{"compound": "C2H6N10O2", "space_group": "P-1", "method": "B1WC", "computed VBM–CBM gap [eV]": 4.70}
{"compound": "Cu3La2O6Y", "space_group": "C2/m", "system": "+3% biaxial strain in the (001) plane, other dimensions held", "method": "HSE06", "computed smallest valence-to-conduction band gap at the same k-point [eV]": 3.945}
{"compound": "BiH3", "space_group": "Ama2", "method": "rev-vdW-DF2", "remark": "doubtful", "cell parameter a [Å]": 7.415, "b-axis length [Å]": 7.602}
{"compound": "Gd2AgZn", "space_group": "P4/mmm", "method": "PBEsol", "average volume per atom [Å³ per atom]": 22.8}
{"compound": "HfS2", "space_group": "P42/nmc", "method": "PBEsol+SOC", "hole effective mass (harmonic mean over directions) [m_e]": 0.345}
{"compound": "Au2CuSc3", "space_group": "P-3m1", "method": "MACE-MPA-0 (machine-learned potential)", "polycrystalline shear modulus in the Voigt-Reuss-Hill approximation [GPa]": 38.48, "Hill Young's modulus EH [GPa]": 99.89, "elastic tensor component C11 [GPa]": 140.7, "elastic tensor component C12 [GPa]": 59.36, "elastic tensor component C13 [GPa]": 51.93, "elastic tensor component C33 [GPa]": 134.5}
{"compound": "Li2Ba7Cd2P12O40", "space_group": "P-1", "method": "MACE-MPA-0 (machine-learned potential)", "lowest optical phonon frequency at Γ (imaginary shown as negative) [cm^-1]": 37.67}
{"compound": "AlCTiW", "space_group": "P-6m2", "system": "+1% uniaxial strain along [1-100]", "method": "r2SCAN", "cell parameter a [Å]": 3.031, "c-axis length [Å]": 13.60, "ρ [g/cm^3]": 8.361, "average distance from each atom to its closest neighbor [Å]": 2.280, "shortest bond length from W to its first coordination sphere [Å]": 2.126, "longest W–neighbour distance in the first coordination sphere [Å]": 2.133}
{"compound": "Bi2SnTi6", "space_group": "P-62m", "system": "on the lattice of Zr6SnBi2", "method": "PBEsol", "elastic tensor component C33 [GPa]": 60.81, "elastic tensor component C44 [GPa]": 19.56, "isotropic Poisson ratio (VRH)": 0.367, "vL (polycrystal) [km/s]": 2.870, "vt (polycrystal) [km/s]": 1.317, "θD from elastic constants [K]": 155.4}
{"compound": "Al6N5P", "space_group": "R3", "method": "PBEsol", "lowest optical phonon frequency at Γ (imaginary shown as negative) [cm^-1]": 179.6, "mean high-frequency relative permittivity": 5.608, "directionally averaged long-wavelength refractive index": 2.368, "extraordinary minus ordinary refractive index": 0.071}
{"compound": "Cr2FeO6Sc", "space_group": "R3", "method": "MS-PBEl", "remark": "not the ground state", "maximum spin magnetic moment on a single atom [μ_B]": 4.130}
{"compound": "Cd2MgS6Zn3", "space_group": "P3m1", "method": "PBEsol", "hole effective mass (harmonic mean over directions) [m_e]": 0.524}
{"compound": "Co6TaSi4", "space_group": "P-6m2", "method": "PET-OMat-S (machine-learned potential)", "formation energy per atom [eV per atom]": -0.52}
{"compound": "ErGa4LuNi2", "space_group": "Amm2", "method": "MACE-MPA-0 (machine-learned potential)", "lowest optical phonon frequency at Γ (imaginary shown as negative) [cm^-1]": 78.76}
{"compound": "Cs2HI", "space_group": "P4/mbm", "system": "-0.5% biaxial strain in the (001) plane", "method": "PET-OMAD-S+D3(BJ) (machine-learned potential)", "average volume per atom [Å³ per atom]": 37.0}
{"compound": "ordered W0.5Mo0.5O3", "system": "sheet, -1% biaxial strain in its plane", "method": "SCAN", "remark": "doubtful", "ionization potential [eV]": 9.09}
{"compound": "RuIr3O8", "space_group": "Immm", "system": "-3% biaxial strain in the (100) plane", "method": "TPSS", "DOS near EF (about ±0.4 eV) [states/eV per atom]": 0.445}
{"compound": "ReSnTeS2Se", "space_group": "Cm", "system": "+3% biaxial strain in the (010) plane, other dimensions held", "method": "r2SCAN", "average distance from each atom to its closest neighbor [Å]": 2.491, "shortest bond length from S to its first coordination sphere [Å]": 2.333, "longest S–neighbour distance in the first coordination sphere [Å]": 2.583}
{"compound": "CuDyPb", "space_group": "P4/nmm", "method": "PBEsol", "computed VBM–CBM gap [eV]": 0.00}
{"compound": "LaCuSe", "space_group": "P4/nmm", "method": "PBEsol", "DOS near EF (about ±0.2 eV) [states/eV per atom]": 0.156}
{"compound": "ordered Ga0.75Al0.25Se0.5S0.5", "space_group": "P3m1", "system": "+2.4% uniaxial strain along [1-100]", "method": "rev-vdW-DF2", "hole effective mass (harmonic mean over directions) [m_e]": 0.341, "strain energy per atom [meV/atom]": 3.573, "uniaxial stress σ (positive in tension) [GPa]": 2.120}
{"compound": "Na2BaPb2Te4", "space_group": "C2/m", "method": "PET-OMat-S (machine-learned potential)", "remark": "without LO-TO splitting", "highest Γ-point phonon frequency [cm^-1]": 167}
{"compound": "BaPb3", "space_group": "Pm-3m", "method": "HSE06", "remark": "doubtful", "DOS near EF (about ±0.2 eV) [states/eV per atom]": 0.190, "average Fermi velocity [10⁵ m/s]": 6.064}
{"compound": "ordered In0.75Al0.25Sb", "space_group": "R-3m", "method": "PET-OMat-S (machine-learned potential)", "average volume per atom [Å³ per atom]": 27.7}